Calculated properties

At the r²SCAN level, strontium trisulfide (No. 59) shows a net magnetic moment of 0.00 μB per atom.
According to r2SCAN+D4, Hg3MoO6 (R3m) has a net magnetic moment of 0.00 μB per atom.
According to r²SCAN, C1 Hf4 N3 (No. 221) has a net magnetic moment of 0.00 μB per atom.
According to HSE06, the sodium titanium tungsten oxide Na2TiWO6 (No. 2) has a net magnetic moment of 0.00 μB per atom.
According to r2SCAN+rVV10, the rubidium chloride RbCl3 (No. 62) has a net magnetic moment of 0.00 μB per atom.
At the r²SCAN level, the mercury gold tantalum fluoride Hg2AuTaF6 (No. 162) shows a net magnetic moment of 0.00 μB per atom.
According to r²SCAN, intermetallic LuSc5Rh4 (No. 123) (remark: the magnetic order is undecided) has a net magnetic moment of 0.00 μB per atom.
At the r2SCAN+D4 level, nitrosyl fluoride (No. 62) shows a net magnetic moment of 0.00 μB per atom.
According to r²SCAN, Ac2 Cs1 Cu1 S3 Se1 (No. 160) has a net magnetic moment of 0.00 μB per atom.
According to r2SCAN+rVV10, Rb4BaCaAg2 (P3m1) has a net magnetic moment of 0.00 μB per atom.
At the r2SCAN+rVV10 level, lithium tetrachloroaluminate (No. 13) shows a net magnetic moment of 0.00 μB per atom.
At the HSE06 level, Ge1 Pt1 Se1 (No. 29) shows a net magnetic moment of 0.00 μB per atom.